DFT results

When the reaction N-H* + Hf(OiPr)4 → N-Hf(OiPr)3* + iPrOH (Hf(OiPr)4 = tetraisopropoxohafnium) at a full inhibitor layer of acetylacetone (enol) (bound by Hacac + NH2* → C5H7O2* + NH3; 3.4 per nm²), less one molecule per cell, on amorphous Si3N4 film surface with NH2 and NH site densities of 4.3 and 4.3 nm⁻², respectively (1.16 nm² cell) is calculated with HSE06-D3(BJ)//r2SCAN+rVV10 (remark: not checked against measurements; from a constrained structure, not a true saddle; its edge-sharing tetrahedra may be unusually reactive; one patch of a glass that a learned potential made; the slab has a lower form), the transition-state energy (relative to the separated reactants) is 1.75 eV and the shift of the transition-state energy by the inhibitor (inhibited less uninhibited surface, each at its best site) is 2.97 eV.

When the reaction O-H* + Ru(EtCp)2 → O-Ru(EtCp)* + EtCpH (Ru(EtCp)2 = bis(ethylcyclopentadienyl)ruthenium) at a full inhibitor layer of acetic acid (bound by AcOH + OH* → C2H3O2* + H2O; 5.7 per nm²), less one molecule per cell, on native cobalt oxide, modelled as wurtzite CoO(0001) with 5.7 bridging OH/nm² (1.40 nm² cell) is calculated with HSE06-D3(BJ)//r2SCAN+rVV10 (remark: not checked against measurements; from a constrained structure, not a true saddle), the transition-state energy (relative to the separated reactants) is 3.38 eV, the activation barrier (from the adsorbed state) is 4.18 eV and the shift of the transition-state energy by the inhibitor (inhibited less uninhibited surface, each at its best site) is 2.20 eV.

When the reaction O-H* + Hf(MeCp)2Me(OMe) → O-Hf(MeCp)2(OMe)* + CH4 (Hf(MeCp)2Me(OMe) = methoxo(methyl)bis(methylcyclopentadienyl)hafnium) at a full inhibitor layer of butylphosphonic acid (bound by BuPO3H2 + OH* → PC4H10O3* + H2O; 3.3 per nm²) on non-crystalline HfO2 with 6.7 surface OH groups per square nanometer (1.19 nm² cell) is calculated with rev-vdW-DF2//r2SCAN+rVV10 (remark: not checked against measurements; a spectator ligand has slipped on or left its metal; an unconfirmed saddle; one patch of a glass that a learned potential made), the transition-state energy (relative to the separated reactants) is 1.82 eV, the activation barrier (from the adsorbed state) is 2.63 eV and the shift of the transition-state energy by the inhibitor (inhibited less uninhibited surface, each at its best site) is 2.22 eV.

When the reaction Si-C + NH3 → Si-NH2 + H-C of one molecule with one Si-C bond in hydrogenated amorphous silicon carbonitride (SiCN:H) with 39% H (modelled as Si36N22C28H54) (lowest found in a search over such bonds) is calculated with rev-vdW-DF2 on r2SCAN+rVV10 geometries (remark: barely checked against measurements; the glass is a bond-switching model; probably about 0.2 eV too low, to judge by coupled cluster on molecules), the transition-state energy (relative to the free gas and the empty glass) is 0.69 eV.